BLYP gives the Ag₂Cu₅ (100) surface (space group #139) (6.9 Å thick layer) (remark: doubtful) a density of states within about 0.2 eV of the Fermi level of 0.265 states/eV per atom.
r2SCAN+SOC predicts that LaSnSe (space group #129) has a density of states within about 0.2 eV of the Fermi level of 0.429 states/eV per atom.
GAM predicts that Ti₄GaC₂As (space group #187) has a density of states within about 0.2 eV of the Fermi level of 0.563 states/eV per atom.
LDA gives YPt₂Ge₂ (space group #129) a density of states within about 0.2 eV of the Fermi level of 0.532 states/eV per atom.
r2SCAN+rVV10+SOC gives the TaRu₅Si₄ (101) surface (space group #123) (11.4 Å thick layer) a density of states within about 0.2 eV of the Fermi level of 0.388 states/eV per atom.
HSE06 gives the (001) surface of Mg2LaY2 (space group Cmcm) (5.5 Å film) a density of states within about 0.2 eV of the Fermi level of 0.880 states/eV per atom.
HSE06 predicts that the Nb₃WCN₃ (112̄0) surface (space group #156) (5.9 Å thick layer) has a density of states within about 0.2 eV of the Fermi level of 0.446 states/eV per atom.
rev-vdW-DF2+U gives the rutile CrO₂ (100) surface (space group #136) (6.6 Å thick layer) a density of states within about 0.2 eV of the Fermi level of 0.327 states/eV per atom, a spin polarisation near the Fermi level of 100 % and a largest spin moment on one atom of 2.657 μB.
r2SCAN predicts that the SrRhAs (001) surface (space group #198) (6.5 Å thick layer) has a density of states within about 0.2 eV of the Fermi level of 0.589 states/eV per atom.
HSE12 gives the BaCo₂B₂ (101) surface (space group #139) (13.7 Å thick layer) a density of states within about 0.2 eV of the Fermi level of 0.227 states/eV per atom.
r2SCAN gives a slab model of the (112̄0) surface of LaCrAs₂ (with a thickness of about 8 Å, orientation given in the ordered crystal's own axes) a density of states within about 0.2 eV of the Fermi level of 0.317 states/eV per atom, a spin polarisation near the Fermi level of 50.39 % and a largest spin moment on one atom of 3.404 μB.
HISS gives the (11-20) surface of TiSe (space group P-6m2) (11.8 Å film) a density of states within about 0.2 eV of the Fermi level of 0.180 states/eV per atom.
r2SCAN-L gives U₂PN₂ (space group #164) a density of states within about 0.2 eV of the Fermi level of 0.965 states/eV per atom, a spin polarisation near the Fermi level of 88.57 % and a largest spin moment on one atom of 1.498 μB. In experiments on it, the ordered moment is 1.7 μB (for U, 4.2 K).
r2SCAN+rVV10 gives the ScNiAl₄ (110) surface (space group #11) (7.6 Å thick layer) a density of states within about 0.2 eV of the Fermi level of 0.534 states/eV per atom.
PBEsol gives the BaPd₂Ga (112̄0) surface (space group #166) (13.1 Å thick layer) a density of states within about 0.2 eV of the Fermi level of 0.541 states/eV per atom.
r2SCAN+D3(BJ)-ATM predicts that the Y₂ZnSn (010) surface (space group #11) (6.3 Å thick layer) has a density of states within about 0.2 eV of the Fermi level of 0.842 states/eV per atom.
r2SCAN gives the (100) surface of BaCu2Sb2 (space group P4/nmm) (6.9 Å film) a density of states within about 0.2 eV of the Fermi level of 0.431 states/eV per atom.
vdW-DF predicts that RuPt5Pd4 (space group P4/mmm) has a density of states within about 0.2 eV of the Fermi level of 1.604 states/eV per atom.
SOGGA gives a slab model of the (010) surface of SrAu₂AgGe (~9 Å thick ({100} of the parent tetragonal lattice), outermost Ge replaced by Pb) a density of states within about 0.2 eV of the Fermi level of 0.524 states/eV per atom.
WC predicts that the BaAu₂BiSb (100) surface (space group #129) (9.9 Å thick layer) has a density of states within about 0.2 eV of the Fermi level of 0.387 states/eV per atom.
TM gives the MoRh₂Zn (110) surface (space group #123) (3.9 Å thick layer) a density of states within about 0.2 eV of the Fermi level of 1.200 states/eV per atom.
HSE06 gives the (11-20) surface of SrAgIn2 (space group R-3m) (4.7 Å film) a density of states within about 0.2 eV of the Fermi level of 0.585 states/eV per atom.
MS0 predicts that ScRhAs (space group #189) has a density of states within about 0.2 eV of the Fermi level of 0.670 states/eV per atom.
PBEsol predicts that EuRhSi₃ (space group #107) has a density of states within about 0.2 eV of the Fermi level of 0.881 states/eV per atom, a spin polarisation near the Fermi level of 67.58 % and a largest spin moment on one atom of 6.613 μB.